First-principles data

a-SiO2 (4.1 OH/nm²), reaction [C2H3O2]* + AlMe2(OiPr) → Me* + [C2H3O2]AlMe(OiPr) (AlMe2(OiPr) = isopropoxodimethylaluminium) at a full inhibitor layer of acetic acid (bound by AcOH + OH* → C2H3O2* + H2O; 3.4 per nm²), less one molecule per cell,, 10 Pa gas pressure, 1.45 nm² cell; transition-state theory on r2SCAN+rVV10 (remark: not checked against measurements; a higher saddle may lie on the way; an unconfirmed saddle; one patch of a glass that a learned potential made; the slab has a lower form; with estimated vibrations); log10 of the net rate per site in s⁻¹, ignoring competing reactions (150 °C): -5.2; log10 of the net rate per site in s⁻¹, ignoring competing reactions (250 °C): -4.1; log10 of the net rate per site in s⁻¹, ignoring competing reactions (350 °C): -3.9